[r²SCAN] TiV2C (Cmcm, No. 63), dilute-limit Be incorporation: E_sol(Be_C) = 0.62 eV, E_sol(Be_C) at the solubility limit = 0.99 eV, misfit volume of substitutional beryllium on the carbon sublattice = 6.2 Å^3
[r²SCAN] ordered Hf1.5Zr0.5C (R-3m, No. 166), dilute-limit Be incorporation: E_sol(Be_C) = 1.08 eV, E_sol(Be_C) at the solubility limit = 1.39 eV, misfit volume of substitutional beryllium on the carbon sublattice = 6.7 Å^3